gamma′-TiCo3, biaxially strained by -1.2% in the (111) plane / r²SCAN (remark: doubtful) / electronic density of states near the Fermi level (within about 0.2 eV) 0.811 states/eV per atom / mean Fermi speed 2.859 10⁵ m/s / degree of spin polarisation around EF -92.08 % / largest local magnetic moment (spin contribution) 1.267 μB / strain energy 4.709 meV per atom / average of the two in-plane principal stresses (tension taken as positive) -5.640 GPa